gas-phase reaction InMe2(OiPr) + H2O → InMe2(OH) + iPrOH | transition-state theory on r2SCAN-D4//PBE0-D3(BJ) (remark: not checked against measurements; the saddle lies below the separated products; the reactants first form a complex; the barrier from the reactants' complex may be much higher; at the collision or kT/h limit) | log10(k_obs/s⁻¹) under pseudo-first-order conditions, 100 Pa co-reactant, 300 °C 6.9 | log10(k_obs/s⁻¹) under pseudo-first-order conditions, 100 Pa co-reactant, 400 °C 6.9
InGaZnO₄ (amorphous, low density, 5.24 g/cm³), Zn atom (bonded to 4 O at 1.93 to 2.08 Å), defect-free, quenched sample 5 | HSE06 on r2SCAN geometries (remark: such values missed their lab check; a learned potential made the glass) | ⁶⁷Zn quadrupole coupling constant (C_Q) 20.9 MHz
CH₂C(N)NH₂ on Ni/Si-terminated NiSi(111) | RPBE//rev-vdW-DF2 (remark: the same calculation in rev-vdW-DF2 missed its lab check) | formation energy taking CH₄(g), NH₃(g) and H₂(g) as reference states 2.61 eV
Si(100)-2×1 surface with one OH and one H per dimer and all OH groups aligned on one side of the row, reaction O-H* + BCl3 → O-BCl2* + HCl (first ligand exchange), 1.18 nm² cell | RPBE//r2SCAN+rVV10 (remark: r2SCAN+rVV10 missed its lab check on barriers) | energy barrier relative to the adsorbed reactants 0.80 eV | transition state energy ETS referenced to the non-interacting reactants 0.91 eV | ΔE‡_rev (adsorbed products → TS) 0.87 eV | effective activation barrier E_eff (maximum height of any state above any preceding state, desorption included) 0.91 eV
HfO₂ in the tetragonal P42/nmc phase with 6.25% indium and 6.25% tantalum substitution on the cation sublattice, stress-free, one quasi-random Hf28In2Ta2O64 cell | DFT-LDA (remark: not checked against measurements; the tetragonal cell is distorted, and is tetragonal only on average) | tr(ε∞)/3 5.23
a-SiO₂ (4.1 OH/nm²), reaction O-H* + SiH3Cl → O-SiH2Cl* + H2, 1.45 nm² cell, gas at 10 Pa | transition-state theory on HSE06-D3(BJ)//r2SCAN+rVV10 (remark: r2SCAN+rVV10 missed its lab check on sticking probabilities; one patch of a glass that a learned potential made; the slab has a lower form; with estimated vibrations) | log k (base 10, k in s⁻¹) for the surface reaction from the adsorbed state at 250 °C -0.3
ceria (CeO2) (Fm-3m), interstitial N, with the pure elements as reservoirs | r2SCAN with HSE06 band edges (remark: a lower state may be missing; not checked against measurements) | ΔHf (EF = E_VBM + Eg/2) 3.67 eV | equilibrium charge state for a mid-gap Fermi level 1 e
gas-phase dissociation AlCl3(thf) → AlCl3 + THF, thf: tetrahydrofuran | ωB97M-V//ωB97X-D3(BJ) (remark: not checked against measurements) | bond dissociation energy (BDE) at 0 K 1.60 eV
a-Al₂O₃ (7.2 OH/nm²), reaction Mo(CO)6 → Mo(CO)5* + CO at a full inhibitor layer of butylamine (bound by BuNH2 + OH* → C4H10N* + H2O; 3.6 per nm²), 1.11 nm² cell | ωB97M-V//r2SCAN+rVV10 (remark: not checked against measurements; one patch of a glass that a learned potential made; the slab has a lower form) | reaction energy from the separated reactants to the adsorbed products 0.55 eV
gas-phase dissociation BMe2I → BMe2 + I | CCSD(T)//ωB97X-D3(BJ) (remark: not checked against measurements) | bond dissociation energy (BDE) at 0 K 3.66 eV
non-crystalline Ga-Zn oxide of metal composition Ga:Zn = 1:5, Ga atom (bonded to 4 O at 1.83 to 1.89 Å) (the lower in coupling of 2 such), defect-free, quenched sample 2 | HSE06 on r2SCAN geometries (remark: such values missed their lab check; a learned potential made the glass; the sign means little, as η is near 1) | quadrupole interaction constant C_Q of the ⁷¹Ga nucleus -14.1 MHz
a-HfO₂ (6.7 OH/nm²), reaction O-H* + SiMe2(nBu)(NMe2) → O-SiMe2(nBu)* + HNMe2 (SiMe2(nBu)(NMe2) = butyl(dimethylamino)dimethylsilane), 1.19 nm² cell | ωB97M-V//r2SCAN+rVV10 (remark: not checked against measurements; one patch of a glass that a learned potential made) | reaction energy from the separated reactants to the adsorbed products -2.05 eV | overall reaction energy, separated reactants to separated products -1.22 eV | energy cost of desorbing the volatile by-product 0.83 eV
clean W(110), ordered monolayer of the phosphonic acid C6H6F9O3P (R-PO(OH)2 → RPO3H* + ½ H2, R = 1H,1H,2H,2H-perfluorohexyl) | BEEF-vdW on rev-vdW-DF2 geometries (remark: not checked against measurements; a small difference, which magnifies errors) | reaction energy ΔEr per molecule inserted into the monolayer (from 2.36 to 2.83 molecules/nm², negative if downhill) -2.8 eV | reaction energy ΔEr per molecule inserted into the monolayer (from 2.83 to 3.54 molecules/nm², negative if downhill) -3.0 eV
amorphous mixed oxide of indium, gallium and zinc in the atomic proportions 2:2:1, 28 Ga atoms, defect-free, quenched sample 3 | r2SCAN meta-GGA (remark: such values missed their lab check; a learned potential made the glass) | avg. ⁷¹Ga QCC magnitude (C_Q, all sites) 17.0 MHz | magnitude of the ⁷¹Ga quadrupole coupling constant C_Q averaged over the 18 atoms with 4 O nearest neighbors 17.9 MHz | magnitude of the ⁷¹Ga quadrupole coupling constant C_Q averaged over the 10 atoms with 5 O nearest neighbors 15.5 MHz
clean Cu(111), bis(ethylcyclopentadienyl)ruthenium adsorbed on a full inhibitor layer of iodoethane (bound by EtI → C2H5* + I*; 2.7 per nm²), 1.48 nm² cell | rev-vdW-DF2//r2SCAN+rVV10 (remark: not checked against measurements) | energy change on adsorption of the intact molecule (negative if bound) -0.65 eV
isolated neutral Sr–Hg diatomic system, lowest electronic state found, spin-unrestricted | scalar-relativistic PBE0 (remark: unlike r2SCAN's) | net number of unpaired spins at a separation of 2.4 Å 0.00